DFT-PBEsol predicts that trigonal BaScPd2Ga2 (space group P-3m1, trigonal) (on the lattice of BaYPd2Ga2) has a density of states within about 0.2 eV of the Fermi level of 0.775 states/eV per atom, a Drude plasma energy (mean over directions) of 3.669 eV, a Drude plasma energy (in the basal plane) of 4.097 eV, a resistivity times mean free path, ρλ (mean over directions) of 15.38 10⁻¹⁶ Ω m², a resistivity times mean free path, ρλ (in the basal plane) of 13.13 10⁻¹⁶ Ω m² and a resistivity times mean free path, ρλ (along c) of 23.41 10⁻¹⁶ Ω m².
OFR2 gives tetragonal Al5GaSn (space group P4/mmm, tetragonal) a density of states within about 0.2 eV of the Fermi level of 0.413 states/eV per atom.
DFT (r2SCAN) gives tetragonal BaNi2P2 (space group I4/mmm, tetragonal) (at 3 GPa) a density of states within about 0.2 eV of the Fermi level of 0.672 states/eV per atom.
r2SCAN+SOC predicts that TiHf2Nb3C3 (space group R3) (on the lattice of TiTa2Nb3C3) has a density of states within about 0.2 eV of the Fermi level of 0.839 states/eV per atom.
HISS predicts that CdLaYAl (space group F-43m) has a density of states within about 0.2 eV of the Fermi level of 0.537 states/eV per atom, a mean Fermi velocity of 4.571 10⁵ m/s, a shear modulus (Hill average) of 36.47 GPa, a Young's modulus (Hill average) of 90.44 GPa, an elastic constant C11 of 84.00 GPa and an elastic constant C12 of 44.93 GPa.
MS1 gives tetragonal InAl3As4 (space group I4/mmm, tetragonal) a density of states within about 0.2 eV of the Fermi level of 0.458 states/eV per atom.
DFT (r2SCAN) predicts that hexagonal VSe (space group P6_3/mmc, hexagonal) (remark: not the ground state) has a density of states within about 0.2 eV of the Fermi level of 0.088 states/eV per atom, a spin polarisation near the Fermi level of 35.85 % and a largest spin moment on one atom of 2.716 μB.
DFT (LDA) predicts that tetragonal Zr2TiAu (space group P4/mmm, tetragonal) (on the lattice of Zr2TiCu) has a density of states within about 0.2 eV of the Fermi level of 0.709 states/eV per atom.
HISS predicts that α′-Ag3In (+1% uniaxial strain along [111]) has a density of states within about 0.2 eV of the Fermi level of 0.234 states/eV per atom and a mean Fermi velocity of 14.87 10⁵ m/s.
optB88-vdW gives Sn3NiN (space group Cmcm) a density of states within about 0.2 eV of the Fermi level of 0.386 states/eV per atom.
vdW-DF3-opt1 gives Sc4PdAg3 (space group P4/mmm) a density of states within about 0.2 eV of the Fermi level of 0.834 states/eV per atom.
DFT (r2SCAN) gives tetragonal SrIr2As2 (space group I4/mmm, tetragonal) (on the lattice of SrNi2As2) a density of states within about 0.2 eV of the Fermi level of 0.461 states/eV per atom, a Drude plasma energy (mean over directions) of 4.189 eV, a Drude plasma energy (in the basal plane) of 3.774 eV, a Drude plasma energy (along c) of 4.915 eV, a resistivity times mean free path, ρλ (mean over directions) of 17.92 10⁻¹⁶ Ω m² and a resistivity times mean free path, ρλ (in the basal plane) of 20.27 10⁻¹⁶ Ω m².
SG4 gives trigonal Sc2Ir3Zn (space group P-3m1, trigonal) a density of states within about 0.2 eV of the Fermi level of 0.321 states/eV per atom.
BEEF-vdW gives rhombohedral Ta2V3Mn (space group R-3m, rhombohedral) a density of states within about 0.2 eV of the Fermi level of 0.477 states/eV per atom.
BEEF-vdW gives hexagonal SrPt2Cu3 (space group P6/mmm, hexagonal) a density of states within about 0.2 eV of the Fermi level of 0.366 states/eV per atom, a shear modulus (Hill average) of 43.12 GPa, a Young's modulus (Hill average) of 112.9 GPa, an elastic constant C11 of 139.7 GPa, an elastic constant C12 of 67.97 GPa and an elastic constant C13 of 71.24 GPa.
DFT-PBEsol predicts that orthorhombic CaLaGaSi (space group Amm2, orthorhombic) has a density of states within about 0.2 eV of the Fermi level of 0.481 states/eV per atom, a mean Fermi velocity of 3.027 10⁵ m/s, a shear modulus (Hill average) of 35.62 GPa, a Young's modulus (Hill average) of 88.51 GPa, a Drude plasma energy (mean over directions) of 2.221 eV and a resistivity times mean free path, ρλ (mean over directions) of 34.45 10⁻¹⁶ Ω m².
hybrid DFT (HSE06) predicts that IrRhZnAl (space group F-43m) (-1.6% biaxial strain in the (110) plane) has a density of states within about 0.2 eV of the Fermi level of 0.186 states/eV per atom, a mean Fermi velocity of 12.13 10⁵ m/s, an energy relative to the unstrained cell of 9.800 meV/atom and a mean in-plane stress, positive in tension of -7.665 GPa.
AM05 gives Cr3Cu2 (space group I4/mmm) (at 4 GPa) (remark: doubtful) a density of states within about 0.2 eV of the Fermi level of 0.747 states/eV per atom, a spin polarisation near the Fermi level of 41.65 % and a largest spin moment on one atom of 2.282 μB.
DFT-PBEsol gives orthorhombic Sr2Ag3 (space group Immm, orthorhombic) (on the lattice of Sr2Pd3) a density of states within about 0.2 eV of the Fermi level of 0.525 states/eV per atom, a Drude plasma energy (mean over directions) of 3.902 eV and a resistivity times mean free path, ρλ (mean over directions) of 17.91 10⁻¹⁶ Ω m².
WC gives orthorhombic ZrPd3Au2 (space group Cmmm, orthorhombic) a density of states within about 0.2 eV of the Fermi level of 0.358 states/eV per atom.
optB88-vdW predicts that Lu3N2 (space group P-3m1) has a density of states within about 0.2 eV of the Fermi level of 0.290 states/eV per atom.
hybrid DFT (HSE06) predicts that eta-Ti3N2 (space group R-3m) (at 15 GPa) has a density of states within about 0.2 eV of the Fermi level of 0.240 states/eV per atom.
r2SCAN+rVV10 gives FeCu2Al4 (space group I4/mmm) a density of states within about 0.2 eV of the Fermi level of 0.455 states/eV per atom.
hybrid DFT (HSE06) predicts that tetragonal LaAl (space group I4/mmm, tetragonal) has a density of states within about 0.2 eV of the Fermi level of 0.704 states/eV per atom.